Computed values

* ordered W0.5Mo0.5Te2 in P-6m2, No. 187, neutral tungsten-on-molybdenum antisite defect (W_Mo), relative to the pure elements, supercell of 24 atoms: rev-vdW-DF2 (remark: doubtful) defect formation energy 0.6 eV